First-principles data

1. o-HfO₂ [Pca2₁], Zr atom occupying a Hf lattice site (ZrHf), charge -1, spin 1/2, about C1 symmetry, nucleus: Hf with 7 O at 2.05 to 2.23 Å, 3.39 Å from the atom with the most spin: r²SCAN on HSE06 geometries (remark: the electron may be partly the host's own) net spin within the atom's Voronoi cell 0.034 electrons
2. dried amorphous SiO2, with strained, exposed Si and 1.4 free OH per nm², Si atom (bonded to 2 H and 2 N) of intact adsorbed SiH2(NEt2)2, coverage 0.69 per nm²: HSE06 ΔSCF on r²SCAN+rVV10 geometries (remark: its lab check passed, but had no case like this; one small patch, and a learned potential made the glass; the surface is metastable, as it has a lower form; at best metastable, as a reacted form is lower) binding energy E_b of the silicon 2p3/2 level with respect to the vacuum level of the surface without adsorbates (calibrated to one measured line) 107.56 eV, XPS chemical shift of Si 2p3/2 from the substrate component -1.29 eV
3. TiB2 [P6/mmm], F trapped at a vacancy of Ti, F next to 1 B, including the vacancy's formation, F taken from F2 gas, removed Ti referred to the pure element: r²SCAN (remark: not checked against measurements) solution energy without ZPE correction 5.85 eV, E_sol (with ZPE) 5.89 eV
4. In-Gd co-doped h-BN-like AlN (12.5% In, 12.5% Gd of cation sites), constrained to be planar, stress-free, one quasi-random Al36In6Gd6N48 cell: DFT-LDA (remark: not checked against measurements) unit-cell dimension a 3.417 Å, c 4.387 Å